DFT (r2SCAN) predicts that the (20-21) surface of Zr6Nb3C2N7 in P-6m2 has an E_surf of 2.3 J/m2.
r2SCAN+rVV10 gives Ag2S in Cmcm (no spin) a heat of formation of -0.1 eV atom⁻¹. In the lab, Ag2S (β, acanthite, P21/c) shows a formation enthalpy of -7.6 kcal/mol.
DFT (r2SCAN) predicts that CuIn5Sr in Cmmm has a net magnetization of 0.0 μB/atom.
DFT (r2SCAN) gives the (011) facet of MnP-type AsFe in Pnma an E_surf of 1.1 J/m2.
r2SCAN+U predicts that LiNbO3-type NiO3Pb has a theoretical smallest direct gap of 0.52 eV.
r2SCAN+rVV10 predicts that AgAsBa in P63/mmc has a heat of formation of -0.9 eV atom⁻¹.
r2SCAN+rVV10 gives Al2MoO6 in P42/mnm a theoretical density of 4.76 g/cm3, a signed distance to the hull of all other phases (positive above) of 31 meV per atom and an E_coh per atom of 6.17 eV atom⁻¹.
hybrid DFT (HSE06) gives Cu2Mg5O12V2 in C2/m a net magnetization of 0.0 μB/atom.
r2SCAN+rVV10 gives Sb4As2Te3 in P-3m1 a theoretical density of 6.41 g/cm3, a signed distance to the hull of all other phases (positive above) of 29 meV per atom, an E_coh per atom of 2.80 eV atom⁻¹ and a density of states at the Fermi level of 0.05 per eV per atom.
DFT (r2SCAN) predicts that Al3MgO in P-3m1 has a net magnetization of 0.0 μB/atom.
r2SCAN+U predicts that B6BiFeO18Sr6 in R-3 has a heat of formation of -2.9 eV atom⁻¹.
DFT (r2SCAN) predicts that HfO3Ra in Pm-3m has a heat of formation of -3.6 eV atom⁻¹.
r2SCAN+U gives CuLi3Mn8O16 in Pmm2 a rigidity modulus of 65 GPa and a Young modulus of 168 GPa.
DFT (r2SCAN) predicts that Cu3HfO5 in C2/m has a mean atomic volume of 11 Å³/atom.
DFT (r2SCAN) gives AlO4P in Cm a theoretical smallest direct gap of 3.80 eV.
DFT (r2SCAN) predicts that IrO4Si in P21 has a net magnetization of 0.0 μB/atom.
r2SCAN+rVV10 gives the (10-11) facet of FeHfPd3Sb4Sc3 in R3m an E_surf of 1.5 J/m2.
DFT (r2SCAN) predicts that Al2O5Ta in P-1 has a theoretical density of 6.04 g/cm3, a signed distance to the hull of all other phases (positive above) of 69 meV per atom and an E_coh per atom of 6.77 eV atom⁻¹.
a learned potential, on a structure that it relaxed and DFT didn't gives N3Nb2 in Pnma (partner: Co(0001)) a work of adhesion to Co(0001) from a machine-learning potential (structure relaxed with the potential, not with DFT) of 3.29 J/m2, a wetting ratio with Co(0001) from a machine-learned potential (structure relaxed with that potential, not with DFT) of 0.66 and a ML-potential excess energy per unit area of the interface with Co(0001) (relaxed with the same potential only, not with DFT) of 1.43 J/m2.
r2SCAN+U gives CrMoO6Ti in P21/c a net magnetization of 0.4 μB/atom.
DFT (r2SCAN) gives Ba2CuGe4Mn3 in P4/nmm a rigidity modulus of 43 GPa and a Young modulus of 104 GPa.
derived from diffusion Monte Carlo on cohesion (with LDA's fixed nodes) and from the RPA on formation and cohesion (on r2SCAN's orbitals) predicts that calcium ferrite-type MgAl2O4 in Pnma has a cohesive energy missed by the RPA of 0.22 eV atom⁻¹.
r2SCAN+U gives AlB2MoO6 in R-3 a heat of formation of -2.7 eV atom⁻¹.
r2SCAN+rVV10 gives As3MoNi3 in C2/m a mean atomic volume of 14 Å³/atom.